First-principles data

[r²SCAN] monoclinic Ba8In8O19 in Cm: barium 5p occupation number per atom = 5.9, VBM-referenced center of mass of the occupied Ba 5p partial DOS = -11.01 eV, indium 5s occupation number per atom = 0.6, VBM-referenced center of mass of the occupied In 5s partial DOS = -4.98 eV, indium 5p occupation number per atom = 0.9, VBM-referenced center of mass of the occupied In 5p partial DOS = -2.92 eV